When Y2AsSe (Pmmn) is calculated with PET-OMAD-S (machine-learned potential), the bulk modulus is 81 GPa.
When InB3As2Sb2 (P-4m2) is calculated with DFT (PBEsol), the bulk modulus is 93 GPa.
We ran PET-MAD-S 1.6+D3(BJ) (machine-learned potential) on Rb2AgAuSe2 (P-6m2) and found that its bulk modulus is 36 GPa.
We ran PET-OMat-S (machine-learned potential) on BaAuMg2Si (I4mm) and found that its bulk modulus is 47 GPa.
We ran DFT (PBEsol) on Sc4InGeC2 (P-6m2) and found that its bulk modulus is 98 GPa.
When MgIn2Sc3Cu6 (Immm) is calculated with DFT (PBEsol), the bulk modulus is 103 GPa.
When VRuRhPt (Pmmm) is calculated with DFT (PBEsol), the bulk modulus is 300 GPa.
We ran DFT (r2SCAN) on IrCo3Si4 (R3) and found that its bulk modulus is 250 GPa.
We ran DFT (PBEsol) on W7Ag (C2/m) and found that its bulk modulus is 295 GPa.
When CdHgZn4Se6 (P3m1) is calculated with DFT (PBEsol), the bulk modulus is 59 GPa.
We ran SevenNet-0 (machine-learned potential) on ScRh2Si2 (I4/mmm) and found that its bulk modulus is 158 GPa.
We ran SevenNet-0 (machine-learned potential) on NbWPt2 (Pmmm) and found that its bulk modulus is 254 GPa.
When Cu3PTe4 (P-43m) is calculated with DFT (PBEsol), the bulk modulus is 63 GPa.
We ran DFT (PBEsol) on TaVIr2 (I-4m2) and found that its bulk modulus is 298 GPa.
When MgAl2SiO6 (R-3) is calculated with DFT (PBEsol), the bulk modulus is 197 GPa.
When Ge4I5Br3 (Cm) is calculated with rVV10, the bulk modulus is 19 GPa.